[rev-vdW-DF2] CF3I adsorbed on bare Cu(111), coverage 1.14 per nm², intact (remark: the same calculation in r2SCAN+rVV10 missed its lab check): electronic adsorption energy ΔE_ads, exothermic negative = -0.55 eV
[RPBE//rev-vdW-DF2] surface reaction CF2O_ads → CFO_ads + F_ads on single-crystal Ru(0001) (remark: not checked against measurements): reaction energy for separately adsorbed reactants and products = -0.93 eV
[ωB97M-V//ωB97X-D3(BJ)] gaseous MgCl(OH), name: chloro(hydroxo)magnesium (remark: not checked against measurements): vertical IE = 11.17 eV, adiabatic ionization energy = 10.71 eV, E(neutral) − E(anion) with both at the neutral equilibrium geometry = 0.13 eV, adiabatic EA = 0.56 eV, negative-ion vertical detachment energy = 1.22 eV
[PBE0-D3(BJ)] gaseous Bi(iBu)Cl2: dipole moment = 4.25 D, orbital energy of the HOMO = -7.38 eV, calculated HOMO-LUMO energy gap = 5.57 eV, ZPVE = 323.8 kJ/mol, standard molar entropy S°_m(298 K) = 446 J/(mol K), harmonic wavenumber of the most intense infrared absorption = 318 1/cm
[DFT-r2SCAN] amorphous Ga-Zn oxide (Ga:Zn = 2:1), Ga atom (bonded to 4 O at 1.82 to 1.98 Å), defect-free, quenched sample 2 (remark: such values missed their lab check; a learned potential made the glass): C_Q (e²qQ/h) of ⁷¹Ga = 26.7 MHz, quadrupolar asymmetry = 0.28
[r²SCAN+rVV10] (Mg, Ta)-codoped w-GaN with Mg on 33.3% and Ta on 16.7% of cation sites, zero stress, single Ga24Mg16Ta8N48 SQS, lowest-energy unconstrained switching path found, 48 f.u. reversed: volume per cation at the transition state = 24.80 Å³, c/a at the transition state = 1.569, calculated band gap E_g (at the transition state) = 1.95 eV
[DFT-r2SCAN] amorphous In-Ga-Zn oxide (In:Ga:Zn = 1:3:2), O atom (bonded to 1 In and 2 Ga; 2.46 Å from the defect) at an O vacancy (charge 0; the missing O was bonded to 2 In and 1 Ga; nearest metals In at 1.6 Å, Ga at 1.9 Å, In at 2.0 Å, Ga at 3.2 Å and Ga at 3.2 Å) (remark: not checked against measurements; a learned potential made the glass; with the core hole its sign may differ): O 1s binding energy shift in the initial-state approximation, relative to the O mean in the pristine film = 0.21 eV, initial-state O 1s core-level binding energy shift relative to the same atom in the defect-free structure = 0.15 eV
[DFT (LDA)] HfO2:Ba (Pca2₁, 3.12% cation-site substitution, 1.56% of O sites vacant for charge balance), (111) film, +1% epitaxial strain, one Hf31BaO63 SQS supercell (remark: not checked against measurements): mean strain-clamped static permittivity, electronic plus ionic = 22.2, out-of-plane static dielectric constant at fixed strain = 21.5, ε_∞ (mean) = 5.13, static relative permittivity ε_r along the long axis a at constant strain = 20.0, ε_b at fixed strain (static) = 23.8, κ along the polar axis c (static, fixed strain) = 22.6
[RPBE//rev-vdW-DF2] tantalum disilicide(10-11) [P6422], outer planes as cut: TaSi/Ta/TaSi/Si at depths of 0.0/0.6/1.2/1.7 Å (remark: not checked against measurements): work function φ = 3.92 eV [observed: TaSi2 (P6222): work function = 4.71 eV (298 K)]
[optB88-vdW on rev-vdW-DF2 geometries] clean (-111) surface of monoclinic HfO2, ordered monolayer of the sulfonic acid C8H18O3S (R-SO3H → RSO3* + H*, R = octyl, H* on a surface anion) (remark: this kind of calculation missed its lab check): grafting density σ with the lower energy per molecule (tested at 2.29 and 4.58) = 2.29 molecules/nm²
[DFT-r2SCAN] an In vacancy with added H near the interface of amorphous Al2O3 on amorphous In3GaZn2O8, 2.3 Å into the amorphous In3GaZn2O8 from interface 1 (remark: one site in one model; includes a wider rearrangement of the stack; not checked against measurements): binding energy of H relative to a free H atom (positive if bound), charge state -1 before and after binding = 4.05 eV
[r²SCAN-D4/SMD//B3LYP-D4 with 12 explicit outer waters] NH3 binding to [Fe(H2O)6]²⁺ in water (giving [Fe(NH3)(H2O)5]²⁺ + H2O) (remark: the same calculation in ωB97M-V/SMD missed its lab check; the method's mean absolute error on like measurements is 1.9 log units): decadic logarithm of the complexation constant at 25 °C = 3.6
[r²SCAN+rVV10] dimerized Si(100)-(2×1), θ(H) = 1 ML, one H on every dimer atom, reaction Si-H* + SiMe3(NMe2) → Si-SiMe3* + HNMe2 (ligand exchange on a hydrogen-ended surface), surface supercell of 1.18 nm²: bond distance of the new Si-Si bond in the product state = 2.37 Å
[r²SCAN+rVV10 on rescaled rev-vdW-DF2 geometries] Ru substituting for one Ir atom in the outermost plane of stepped Ir(211) (remark: the same calculation in rev-vdW-DF2 missed its lab check on pure metals): substitution energy E_sub (Ru on the Ir site, elemental solid reference states) = 0.13 eV, impurity segregation energy, E(this site) − E(same site type 4.6 Å deep) = 0.32 eV
[DFT-r2SCAN] low-density a-InGaZnO4 (ρ = 4.75 g/cm³), O atom (bonded to 2 In and 1 Zn; 3.38 Å from the defect) at an O vacancy holding two H (charge +2; as one H on metal and a hydroxyl; the missing O was bonded to 2 In and 1 Ga; nearest metals Ga at 1.7 Å, In at 2.0 Å, In at 2.4 Å, Ga at 3.3 Å and Zn at 3.8 Å) (remark: not checked against measurements; a learned potential made the glass; without the cell's charged background, about 0.2 eV higher per unit of positive charge; with the core hole its sign may differ): O 1s binding energy shift in the initial-state approximation, relative to the O mean in the pristine film = -0.42 eV, initial-state O 1s core-level binding energy shift relative to the same atom in the defect-free structure = 0.07 eV
[PBEsol ΔSCF on HSE06 geometries] amorphous HfO2 on an amorphous Al2O3 substrate, Hf atom (bonded to 6 O at 2.01 to 2.40 Å; 2.3 Å from the defect's centre; 4.8 Å into the amorphous HfO2 from the interface) at an O vacancy (charge +2; 3.1 Å into the amorphous HfO2 from the interface) in a stack (remark: atoms' shifts narrowly missed their lab check; one small model of the interface; the frozen core made Hf's shifts 21% too large in test molecules): hafnium 4f binding energy minus its average over the interior of the amorphous HfO2 lacking the defect = 0.51 eV, initial-state term of the Hf 4f XPS chemical shift, measured from the mean peak position within the amorphous HfO2 layer of the model without the defect = 0.52 eV, Hf 4f binding energy shift arising from final-state effects, relative to the average line inside the amorphous HfO2 in the absence of the defect = -0.01 eV